First-principles data

crystal	symmetry	system	method	remark	γ_surf [J m-2]
SnHfO4(100) surface	Cmmm	10.2 Å film	LAK	doubtful: it includes the strain energy of another functional's geometry	1.3
W3Ag2(010) surface	Fmmm	8.9 Å film	AM05	doubtful: it includes the strain energy of another functional's geometry	2.5
titanium diantimonide(101) surface	I4/mcm	4.3 Å film	r2SCAN	-	0.9
NiTeSe(11-20) surface	P3m1	3.7 Å film	PBEsol	-	0.5
CsCl-type NiMn(110) surface	-	8.1 Å film	revPBE	doubtful: it includes the strain energy of another functional's geometry	1.8
MoRuGe2	P21	(100) surface, 14.7 Å film	r2SCAN	doubtful: it includes the strain energy of another functional's geometry	2.1
B2 RhIn(110) surface	-	6.8 Å film	WC	doubtful: it includes the strain energy of another functional's geometry	1.3
Cd2SeTe(11-20) surface	P3m1	8.9 Å film	PBEsol	-	0.2
Cd4S3Se(11-20) surface	P3m1	6.4 Å film	PBE	-	0.3
GeSiO4	P21/c	(010) surface, 4.4 Å film	PBEsol	doubtful: it includes the strain energy of another functional's geometry	1.2
Mn2ZnAl	P4/mmm	(110) surface, 7.7 Å film	revPBE	doubtful: it includes the strain energy of another functional's geometry	1.9
VFeSb	F-43m	(110) surface, 8.1 Å film	PBE	doubtful: it includes the strain energy of another functional's geometry	1.8
M'-type yttrium tantalate(010) surface	-	11.1 Å film	LDA	doubtful: it includes the strain energy of another functional's geometry	1.0
LaAsO3(001) surface	P2_1/m	12.1 Å film	PET-OMat-S (machine-learned potential)	-	0.4
hexagonal close-packed ruthenium(10-10) surface	-	9.3 Å film	EAM (force field)	-	2.9
LiNiOS(11-20) surface	R3m	4.6 Å film	PBEsol	-	0.9